DFT results

Crystal & Symmetry & Case & Functional & Result \\
\hline
SrLiBiTe₃ & P2₁/m & - & PBEsol & volume per atom 32 Å³/atom \\
Ca₂MgBeSb₂H₂ & P3m1 & superlattice with 1/1 periodicity & PET-MAD-S 1.6 (machine-learned potential) & bulk modulus K 44 GPa \\
Au₂NiRhO₄ & R-3m & superlattice with 2/2 periodicity & PBEsol & total magnetic moment per atom 0.1 μB per atom \\
Ag₂SnAsP & P2/c & superlattice with 2/2 periodicity & r²SCAN & average distance d_avg from P to the 7 nearest atoms 2.715 Å; average distance d_avg from As to the 7 nearest atoms 2.792 Å \\